Calculated properties

With r²SCAN+rVV10, we obtain for a-(TiO2)0.953(Bi2O3)0.047 (remark: a learned potential made the glass) a density of 4.477 g/cm³, a Young's modulus of 116 GPa, a mean coordination of the cations of 5.72, a mean bond length of 1.984 Å and a formation energy of -3.15 eV/atom.
With r²SCAN+rVV10, we obtain for amorphous 56Bi2O3·44Nb2O5 (remark: a learned potential made the glass) a density of 6.645 g/cm³, a Young's modulus of 53.8 GPa, a mean coordination of the cations of 5.59, a mean bond length of 2.156 Å and a formation energy of -2.16 eV/atom.